Simulation summary

Crystal	Case	Theory	Remark	O K-edge XAS peak cross-section (1st of 3 peaks) [Mb]	Oxygen K-edge photoabsorption cross section at peak 2 of 3 [Mb]	Absolute height of the 3rd of 3 oxygen K-edge absorption peaks [Mb]
InGaZnO4 in a low-density amorphous state at 5.24 g/cm³	O atom (neighbours Ga at 1.87 Å (which has 4 O), In at 2.02 Å (4 O), Zn at 2.17 Å (4 O); 1.84 Å from the defect) at an O vacancy (charge +2; the missing O was bonded to 1 In, 2 Ga and 1 Zn; nearest metals Ga at 1.9 Å, Ga at 2.0 Å, Zn at 2.1 Å, In at 2.5 Å and Zn at 3.7 Å), broadened by 1 eV, energy scale aligned to the experimental peak of ZnO	LAK with a full core hole on r2SCAN geometries	not checked against measurements; a learned potential made the glass; includes a lasting rearrangement of the glass	0.88	0.68	0.67